Simulation summary

Ru2RhNiAl4 in Pmm2
functional: DFT (PBEsol)
lowest Γ-point phonon frequency excluding acoustic modes (imaginary reported as negative): 122.1 cm-1
EPC constant λ: 0.097
electron MFP at 300 K: 33.60 nm

HfAuAl in F-43m, +1% biaxial strain in the (001) plane, other dimensions held
functional: DFT (PBEsol)
elastic strain energy: 3.372 meV per atom
mean biaxial stress (tension positive): 2.873 GPa